| Formula | Symmetry | Case | Method | Remark | Result |
|---|---|---|---|---|---|
| HfO<sub>2</sub> | Pca2<sub>1</sub>, orthorhombic | point defect Li<sub>i</sub>, ground-state configuration along the migration path | hybrid DFT (HSE06) | not checked against measurements | minimum principal component of the elastic dipole tensor, charge state +1, Fermi level at the valence band maximum (positive for expansion) 2.9 eV; middle principal elastic dipole moment at charge +1, Fermi level at VBM (sign convention: positive expands the crystal) 4.5 eV; highest principal component of the elastic dipole tensor, P<sub>max</sub> (charge state +1, Fermi level at the valence band maximum, positive for expansion of the host) 11.7 eV |
| beta-Si<sub>3</sub>N<sub>4</sub> | - | point defect C<sub>i</sub>, minimum-energy configuration at every charge state | hybrid DFT (HSE06) | the supercell may bias an open shell's anisotropy; not checked against measurements | minimum principal component of the elastic dipole tensor for q = 0 (positive = expansive) 3.6 eV; second-largest principal component of the elastic dipole tensor for charge state 0 (positive if the defect expands the lattice) 8.4 eV; largest principal value of the elastic dipole tensor in charge state 0 (positive for lattice expansion) 12.3 eV |